DFT results

Calculations on Ta3Cu2 (space group I4/mmm) with r²SCAN yield a volume of 15.6 Å3/atom.